First-principles data

According to DFT (r2SCAN), the tetragonal Ta3WMo2 (110) surface (#123) (film 6.8 angstroms in thickness) has a calculated band gap of 0.00 eV.

At the DFT (r2SCAN) level, Co incorporated on the Si sublattice (Co_Si) (4-fold site) in hexagonal Pt2Si3 (#194) (on 1 of 18 sublattice sites) shows a lattice parameter along the a axis of 3.848 angstrom, a cell parameter along the c axis of 12.34 angstrom, an average distance from the dopant site to its 4 nearest neighbors of 2.352 angstrom and a lattice volume change on a per-atom basis of -0.564 %.

According to DFT-PBEsol, orthorhombic Ag2Cu3 (#69) has a volume of 13.5 Å^3/atom.

According to WC, trigonal Ga6P5Sb (#156) has a calculated gap between the highest occupied and lowest unoccupied levels of 0.000 eV.

According to DFT (r2SCAN), Au incorporated on the Mg sublattice (Au_Mg) in orthorhombic Mg2CdS2Se (#36) (on 1 of 12 sublattice sites) has a net μ_spin per cell of 1 μB and a largest on-site spin moment of 0.252 μB.

At the DFT-PBEsol level, trigonal BaTaSbO6 (#149) shows a B_0 of 92 GPa.

According to DFT-PBEsol, In substituting for Si in SiP2O7 (P21/c) (1 in 4) has a calculated max. energy gap near E_F of 4.766 eV and a calculated gap between the highest occupied and lowest unoccupied levels of 0.000 eV.

At the DFT (r2SCAN) level, the tetragonal NbSn2 (101) surface (#140) (film 8.6 angstroms in thickness) shows a DOS near E_F (about ±0.2 eV) of 0.515 states/eV per atom.

According to HSEsol, Al incorporated on the Sn sublattice (Al_Sn) in trigonal TiSnTaSe6 (#156) (on 1 of 4 sublattice sites) has a DOS near E_F (about ±0.4 eV) of 0.258 states/eV per atom.

According to BLYP, the tetragonal Nb2WCrC2 (110) surface (#99) (film 6.7 angstroms in thickness) has a DOS near E_F (about ±0.2 eV) of 0.627 states/eV per atom.

According to DFT-PBEsol, the (010) surface of TiCoSn (Pnma) (8.1 Å film) has a surface energy σ of 1.87 J/m².

According to TASK, cubic TaMoFe4 (#216) has a DOS near E_F (about ±0.4 eV) of 0.653 states/eV per atom, a spin polarization near the Fermi level of 18.05 % and a largest on-site spin moment of 2.502 μB.

According to hybrid DFT (HSE06), Si incorporated on the Ga sublattice (Si_Ga) in tetragonal AuZn4Ga (#123) (on 1 of 4 sublattice sites) (remark: doubtful) has a ΔE_sub of 0.74 eV.

According to DFT (LDA), tetragonal ZrCo2P2 (#139) has a DOS near E_F (about ±0.2 eV) of 0.665 states/eV per atom, a spin polarization near the Fermi level of -0.51 % and a largest on-site spin moment of 0.360 μB.

According to WC, ZrVMoGa4 (I-4m2) (remark: doubtful: it includes the strain energy of another functional's geometry) has an alloy formation enthalpy from the I4/mmm parent compounds ZrV2Ga4 and ZrMo2Ga4 of -12.45 meV per atom.

At the PET-OMAD-S (machine-learned potential) level, SrCa3Zn2 (P4/mmm) shows a volume of 30.5 Å^3/atom.